Calculated properties

Within r²SCAN, ScAu (space group Pnma) is found to have a 400–700 nm absorption cross section per volume of a sphere in water in the small-particle limit of 20 μm²/μm³ and a 700–1350 nm absorption cross section per volume of a sphere in water in the small-particle limit of 6.3 μm²/μm³.

Within r2SCAN+rVV10, La4IrPSe2 (space group P2/m) is found to have a 400–700 nm absorption cross section per volume of a sphere in water in the small-particle limit of 7.8 μm²/μm³ and a 700–1350 nm absorption cross section per volume of a sphere in water in the small-particle limit of 8.1 μm²/μm³.

Within r²SCAN, Ac2BiHO (space group I-4m2) is found to have a 400–700 nm absorption cross section per volume of a sphere in water in the small-particle limit of 8.4 μm²/μm³ and a 700–1350 nm absorption cross section per volume of a sphere in water in the small-particle limit of 0.93 μm²/μm³.

Sc2PdIn8 (space group P4/mmm) was studied in r²SCAN, where its 400–700 nm absorption cross section per volume of a sphere in water in the small-particle limit equals 12 μm²/μm³ and its 700–1350 nm absorption cross section per volume of a sphere in water in the small-particle limit equals 3.8 μm²/μm³.

Sr2Au3Ga4Ge (space group P-4m2) was studied in r²SCAN, where its 400–700 nm absorption cross section per volume of a sphere in water in the small-particle limit equals 21 μm²/μm³ and its 700–1350 nm absorption cross section per volume of a sphere in water in the small-particle limit equals 4.2 μm²/μm³.

Zn5Ga3 (space group Cmmm) was studied in r²SCAN, where its 400–700 nm absorption cross section per volume of a sphere in water in the small-particle limit equals 4.0 μm²/μm³ and its 700–1350 nm absorption cross section per volume of a sphere in water in the small-particle limit equals 0.91 μm²/μm³.

MgPdAu6 (space group P-6m2) was studied in r²SCAN, where its 400–700 nm absorption cross section per volume of a sphere in water in the small-particle limit equals 25 μm²/μm³ and its 700–1350 nm absorption cross section per volume of a sphere in water in the small-particle limit equals 3.8 μm²/μm³.

Within r²SCAN, hexagonal Ni2In (space group P6_3/mmc) is found to have a 400–700 nm absorption cross section per volume of a sphere in water in the small-particle limit of 23 μm²/μm³ and a 700–1350 nm absorption cross section per volume of a sphere in water in the small-particle limit of 6.3 μm²/μm³.

Within r²SCAN, MgHfIrPt (space group I-4m2) is found to have a 400–700 nm absorption cross section per volume of a sphere in water in the small-particle limit of 20 μm²/μm³ and a 700–1350 nm absorption cross section per volume of a sphere in water in the small-particle limit of 2.9 μm²/μm³.

Within r²SCAN, La2CuZn3Al4 (space group P-4m2) is found to have a 400–700 nm absorption cross section per volume of a sphere in water in the small-particle limit of 14 μm²/μm³ and a 700–1350 nm absorption cross section per volume of a sphere in water in the small-particle limit of 5.8 μm²/μm³.

Ti2V3B6 (space group Cmmm) was studied in r²SCAN, where its 400–700 nm absorption cross section per volume of a sphere in water in the small-particle limit equals 12 μm²/μm³ and its 700–1350 nm absorption cross section per volume of a sphere in water in the small-particle limit equals 5.0 μm²/μm³.

PdPt6Zn2 (space group C2/m) was studied in r²SCAN, where its 400–700 nm absorption cross section per volume of a sphere in water in the small-particle limit equals 17 μm²/μm³ and its 700–1350 nm absorption cross section per volume of a sphere in water in the small-particle limit equals 3.5 μm²/μm³.

Ca3Au4Zn2Sn2 (space group P-3m1) was studied in r²SCAN, where its 400–700 nm absorption cross section per volume of a sphere in water in the small-particle limit equals 22 μm²/μm³ and its 700–1350 nm absorption cross section per volume of a sphere in water in the small-particle limit equals 5.1 μm²/μm³.

Sr2Pd3AsP2 (space group Immm) was studied in r²SCAN, where its 400–700 nm absorption cross section per volume of a sphere in water in the small-particle limit equals 18 μm²/μm³ and its 700–1350 nm absorption cross section per volume of a sphere in water in the small-particle limit equals 9.7 μm²/μm³.

Co2FeGe (space group P4/mmm) was studied in r²SCAN, where its 400–700 nm absorption cross section per volume of a sphere in water in the small-particle limit equals 12 μm²/μm³ and its 700–1350 nm absorption cross section per volume of a sphere in water in the small-particle limit equals 5.7 μm²/μm³.

Ba2GaSn2 (space group Amm2) was studied in r²SCAN, where its 400–700 nm absorption cross section per volume of a sphere in water in the small-particle limit equals 18 μm²/μm³ and its 700–1350 nm absorption cross section per volume of a sphere in water in the small-particle limit equals 6.8 μm²/μm³.

AgAl (space group Pmmn) was studied in r²SCAN, where its 400–700 nm absorption cross section per volume of a sphere in water in the small-particle limit equals 11 μm²/μm³ and its 700–1350 nm absorption cross section per volume of a sphere in water in the small-particle limit equals 2.9 μm²/μm³.

Y4AlSe3 (space group Pm-3m) was studied in r²SCAN, where its 400–700 nm absorption cross section per volume of a sphere in water in the small-particle limit equals 26 μm²/μm³ and its 700–1350 nm absorption cross section per volume of a sphere in water in the small-particle limit equals 9.9 μm²/μm³.

Sc2Rh5SnGe2 (space group P4/mbm) was studied in r²SCAN, where its 400–700 nm absorption cross section per volume of a sphere in water in the small-particle limit equals 14 μm²/μm³ and its 700–1350 nm absorption cross section per volume of a sphere in water in the small-particle limit equals 4.6 μm²/μm³.

VMoRh6 (space group P-6m2) was studied in r²SCAN, where its 400–700 nm absorption cross section per volume of a sphere in water in the small-particle limit equals 5.1 μm²/μm³ and its 700–1350 nm absorption cross section per volume of a sphere in water in the small-particle limit equals 2.1 μm²/μm³.

Within r²SCAN, Nb4WMn5 (space group P4/mmm) is found to have a 400–700 nm absorption cross section per volume of a sphere in water in the small-particle limit of 7.3 μm²/μm³ and a 700–1350 nm absorption cross section per volume of a sphere in water in the small-particle limit of 2.4 μm²/μm³.

Within r²SCAN, Zr2Ni3Si (space group R-3m) is found to have a 400–700 nm absorption cross section per volume of a sphere in water in the small-particle limit of 14 μm²/μm³ and a 700–1350 nm absorption cross section per volume of a sphere in water in the small-particle limit of 3.9 μm²/μm³.

LaMgZn2 (space group Fm-3m) was studied in r²SCAN, where its 400–700 nm absorption cross section per volume of a sphere in water in the small-particle limit equals 15 μm²/μm³ and its 700–1350 nm absorption cross section per volume of a sphere in water in the small-particle limit equals 4.0 μm²/μm³.

TiCuGaAl (space group Pmmm) was studied in r²SCAN, where its 400–700 nm absorption cross section per volume of a sphere in water in the small-particle limit equals 14 μm²/μm³ and its 700–1350 nm absorption cross section per volume of a sphere in water in the small-particle limit equals 7.0 μm²/μm³.